## Si2OSe3 (P-4n2)
r²SCAN results
crystal density: 3.41 g/cm³
energy relative to competing phases: 75 meV/atom
cohesive energy (E_coh): 4.37 eV/atom

## Cd4SeS3 (Pmn21)
r²SCAN results
crystal density: 4.95 g/cm³
energy relative to competing phases: 2 meV/atom
cohesive energy (E_coh): 2.76 eV/atom

## Cs2LiAlAs2 (Ibam, orthorhombic)
r²SCAN+rVV10 results
crystal density: 4.37 g/cm³
energy relative to competing phases: -55 meV/atom
cohesive energy (E_coh): 2.98 eV/atom

## Sc8N7 (Fm-3m)
r²SCAN results
crystal density: 4.16 g/cm³
energy relative to competing phases: 14 meV/atom
cohesive energy (E_coh): 6.42 eV/atom
DOS(E_F): 0.18 per eV per atom

## Gd3Ir2Te (Pmn2_1, orthorhombic)
r²SCAN+rVV10 results
crystal density: 11.20 g/cm³
cohesive energy (E_coh): 6.14 eV/atom
DOS(E_F): 0.402 per eV per atom

## Ta55Sb8Se10 (I4/mmm, tetragonal)
r²SCAN results
crystal density: 13.62 g/cm³
energy relative to competing phases: 51 meV/atom
cohesive energy (E_coh): 6.88 eV/atom
DOS(E_F): 0.60 per eV per atom

## K2Ga7Te (R-3m, rhombohedral)
r²SCAN+rVV10 results
crystal density: 4.06 g/cm³
energy relative to competing phases: 45 meV/atom
cohesive energy (E_coh): 2.87 eV/atom
DOS(E_F): 0.21 per eV per atom

## LuOsAl (Pnma, orthorhombic)
r²SCAN results
crystal density: 11.91 g/cm³
energy relative to competing phases: 63 meV/atom
cohesive energy (E_coh): 5.83 eV/atom
DOS(E_F): 0.55 per eV per atom

## ScZr2O2 (P-3m1)
r²SCAN results
crystal density: 6.16 g/cm³
energy relative to competing phases: 144 meV/atom
cohesive energy (E_coh): 6.61 eV/atom
DOS(E_F): 0.66 per eV per atom

## Bi24Cu7MnO48 (C2, monoclinic)
r²SCAN+U results
crystal density: 8.52 g/cm³
energy relative to competing phases: 83 meV/atom

## CrVO4-type titanium orthosilicate
r²SCAN results
crystal density: 3.55 g/cm³
energy relative to competing phases: 140 meV/atom
cohesive energy (E_coh): 6.49 eV/atom

## Li4CaSi2S2 (P-3m1, trigonal)
r²SCAN results
crystal density: 1.94 g/cm³
energy relative to competing phases: 49 meV/atom
cohesive energy (E_coh): 3.73 eV/atom

## Rb2LiVO4 (Cmc2_1, orthorhombic)
r²SCAN results
crystal density: 3.61 g/cm³
cohesive energy (E_coh): 4.83 eV/atom

## Ni3Ga2Ge (P6/mmm)
r²SCAN results
crystal density: 7.75 g/cm³
energy relative to competing phases: 40 meV/atom
cohesive energy (E_coh): 4.24 eV/atom
DOS(E_F): 0.53 per eV per atom

## magnesium pyrovanadate (C2/m, monoclinic)
r²SCAN results
crystal density: 3.29 g/cm³
energy relative to competing phases: 14 meV/atom
cohesive energy (E_coh): 5.74 eV/atom
experiment: Mg2V2O7 (triclinic, P-1): density 3.1 g/cm³

## Ba2IrO4 (I4/mmm, tetragonal)
r²SCAN results
crystal density: 8.19 g/cm³
energy relative to competing phases: 14 meV/atom
cohesive energy (E_coh): 5.35 eV/atom
DOS(E_F): 0.38 per eV per atom